Crystal, Functional, Remark, "dNN(Cl–Mo), q = -1 [Å]", Bader net charge on chlorine in charge state -1 [e]
chlorine occupying one sulfur site in a single layer of 2H-MoS2 in vacuum with both in-plane lattice constants reduced by 2%, HSE, "such sites, shapes and spins missed their lab check", 2.51, -0.58